Computed values

*CH2C(CH2)CH2O → *CH2C(CH)CH2O + *H over Ru(10-15) | RPBE//rev-vdW-DF2 | forward barrier Ea,fwd, referenced to the adsorbed reactant 1.03 eV
elementary step CCHCHCCHC* → CHCCHCHC* + C* over Rh(111) in the presence of 6.0 preadsorbed O* per nm², 1.01 nm² cell | r2SCAN+rVV10//rev-vdW-DF2 (remark: the same calculation in rev-vdW-DF2 missed its lab check on clean surfaces' barriers; the layer rearranges into a higher form than its reference, and a lower one may exist; the slab's lower magnetic state isn't used) | forward barrier Ea,fwd, referenced to the adsorbed reactant 1.40 eV | reverse activation barrier from the separately adsorbed products 1.16 eV | ΔΔE_TS (covered − clean, each vs. gas phase) 1.23 eV
elementary step CH2NH2* + * → CH2NH* + H* on C54-TiSi2(111) with Si termination | r2SCAN+rVV10//rev-vdW-DF2 (remark: the same calculation in rev-vdW-DF2 missed its lab check) | forward barrier Ea,fwd, referenced to the adsorbed reactant 1.03 eV
reaction Al(CH3CH(CH2)CH3)2* → Al(CH3CH(CH2)CH3)* + CH3CH(CH2)CH3* on Al-terminated RuAl(100) | RPBE//rev-vdW-DF2 | forward barrier Ea,fwd, referenced to the adsorbed reactant 0.57 eV
dissociation of adsorbed NbH into adsorbed Nb and H on Si-terminated NbSi2(10-12) | r2SCAN+rVV10//rev-vdW-DF2 (remark: the same calculation in rev-vdW-DF2 missed its lab check; the surface itself rearranges) | forward barrier Ea,fwd, referenced to the adsorbed reactant 0.40 eV
dissociation of adsorbed MoOF3 into adsorbed MoOF2 and F on O-precovered Mo(110) (10.7 O atoms per nm²), 1.12 nm² cell | r2SCAN+rVV10//rev-vdW-DF2 (remark: the same calculation in rev-vdW-DF2 missed its lab check on clean surfaces' barriers; the layer rearranges into a higher form than its reference, and a lower one may exist; the layer has a lower arrangement that the search missed) | forward barrier Ea,fwd, referenced to the adsorbed reactant 0.79 eV
elementary step Al(N(CH3)2)3I* → Al(N(CH3)2)3* + I* over the Al-terminated (110) surface of γ-TiAl | optB88-vdW//rev-vdW-DF2 (remark: the same calculation in rev-vdW-DF2 missed its lab check) | forward barrier Ea,fwd, referenced to the adsorbed reactant 0.85 eV
CH3NH(a) → CH3(a) + NH(a) on the iridium (111) surface | r2SCAN+rVV10//rev-vdW-DF2 (remark: the same calculation in rev-vdW-DF2 missed its lab check) | forward barrier Ea,fwd, referenced to the adsorbed reactant 1.74 eV
elementary step CHCHCH* → CHCCH* + H* on Si-terminated MoSi2(10-11) (hexagonal phase) | RPBE//rev-vdW-DF2 | forward barrier Ea,fwd, referenced to the adsorbed reactant 1.16 eV
the reaction SiH3N(CH3)2* → SiH2N(CH3)2* + H* on Si-terminated HfSi(210) (axes b < c < a) | optB88-vdW//rev-vdW-DF2 (remark: the same calculation in rev-vdW-DF2 missed its lab check) | forward barrier Ea,fwd, referenced to the adsorbed reactant 0.12 eV | ETS relative to the gas-phase reactant -1.65 eV
dissociation of adsorbed TiCl3 into TiCl2* and Cl* on Al-terminated Al3Ti(110) | rev-vdW-DF2 (remark: this method missed its lab check) | forward barrier Ea,fwd, referenced to the adsorbed reactant 0.37 eV
dissociation of adsorbed SiCl2I2 into SiCl2I* and I* on Si-terminated t-WSi2(112) (tetragonal) | r2SCAN+rVV10//rev-vdW-DF2 (remark: the same calculation in rev-vdW-DF2 missed its lab check; an adsorbate has partly split) | forward barrier Ea,fwd, referenced to the adsorbed reactant 0.01 eV
dissociation of adsorbed SiHCl2 into SiCl2* and H* on Si-terminated CoSi2(111) | r2SCAN+rVV10//rev-vdW-DF2 (remark: the same calculation in rev-vdW-DF2 missed its lab check) | forward barrier Ea,fwd, referenced to the adsorbed reactant 0.23 eV
*NH2 → *NH + *H over W(110) | rev-vdW-DF2 (remark: this method missed its lab check) | forward barrier Ea,fwd, referenced to the adsorbed reactant 0.58 eV
reaction chain-C6* → CCCC* + C2* on Si-terminated PtSi(011) (axes b < a < c), chain-C6: a chain of bare carbon atoms | rev-vdW-DF2 (remark: this method missed its lab check) | forward barrier Ea,fwd, referenced to the adsorbed reactant 2.01 eV
*CH3CCHC(CH2)O → *CH3CCHCCH2 + *O on the Co/Si-terminated CoSi(100) facet | RPBE//rev-vdW-DF2 | forward barrier Ea,fwd, referenced to the adsorbed reactant 1.15 eV
dissociation of adsorbed CH2CC into CHCC* and H* on Al-terminated Al3Ta(110) | r2SCAN+rVV10//rev-vdW-DF2 (remark: the same calculation in rev-vdW-DF2 missed its lab check) | forward barrier Ea,fwd, referenced to the adsorbed reactant 1.23 eV
the reaction Al(CH3CH(CH2)CH3)3Cl* → Al(CH3CH(CH2)CH3)2Cl* + CH3CH(CH2)CH3* on Al-terminated θ-CuAl2(001) | r2SCAN+rVV10//rev-vdW-DF2 (remark: the same calculation in rev-vdW-DF2 missed its lab check; only an estimate, as no saddle converged) | forward barrier Ea,fwd, referenced to the adsorbed reactant 0.49 eV
elementary step Al(N(CH3)2)(Cp)* → Al(Cp)* + N(CH3)2* on the Al/Ni termination of NiAl(110) | RPBE//rev-vdW-DF2 | forward barrier Ea,fwd, referenced to the adsorbed reactant 0.59 eV
the reaction Co(EtCp)* → Co* + (EtCp)* on Co(0001) | optB88-vdW//rev-vdW-DF2 (remark: the same calculation in rev-vdW-DF2 missed its lab check; the saddle has no imaginary mode on a rigid slab) | forward barrier Ea,fwd, referenced to the adsorbed reactant 0.76 eV
dissociation of TaNF4* into TaNF3* and F* on N-terminated ε-TaN(10-11) | rev-vdW-DF2 (remark: this method missed its lab check) | forward barrier Ea,fwd, referenced to the adsorbed reactant 0.25 eV
surface reaction CHNH2_ads → NH2_ads + CH_ads at the Al/Ir-terminated (110) surface of IrAl | rev-vdW-DF2 (remark: this method missed its lab check) | forward barrier Ea,fwd, referenced to the adsorbed reactant 1.14 eV
reaction Co(acac)3* → Co(CH3C(O)CHC(CH2)O)(acac)2* + H* on Al/Co-terminated CoAl(110), acac: acetylacetonate | r2SCAN+rVV10//rev-vdW-DF2 (remark: the same calculation in rev-vdW-DF2 missed its lab check; the slab's lower magnetic state isn't used) | forward barrier Ea,fwd, referenced to the adsorbed reactant 0.20 eV | ETS relative to the gas-phase reactant -2.61 eV
transfer of a cyclo[CCHCHCHCHCH] ligand from Mo(cyclo[CCHCHCHCHCH])(C6H6)* to the Si-terminated Mo3Si(110) surface, leaving Mo(C6H6)* | rev-vdW-DF2 (remark: this method missed its lab check) | forward barrier Ea,fwd, referenced to the adsorbed reactant 0.44 eV
reaction Ru(OH)* → Ru* + OH* on Ru/Si-terminated CsCl-type RuSi(110) | optB88-vdW//rev-vdW-DF2 (remark: the same calculation in rev-vdW-DF2 missed its lab check; the surface itself rearranges) | forward barrier Ea,fwd, referenced to the adsorbed reactant 0.66 eV
reaction Sc(MeCp)2* → Sc(cyclo[C(CH2)CHCHCHCH])(MeCp)* + H* on Sc/Si-terminated ScSi(010) (axes c < a < b) | RPBE//rev-vdW-DF2 (remark: the barrier may be too low, as DFT didn't follow the whole path) | forward barrier Ea,fwd, referenced to the adsorbed reactant 1.21 eV
the reaction SiFCH3* → SiCH3* + F* on Ni-terminated δ-Ni2Si(100) (axes b < a < c) | RPBE//rev-vdW-DF2 | forward barrier Ea,fwd, referenced to the adsorbed reactant 0.74 eV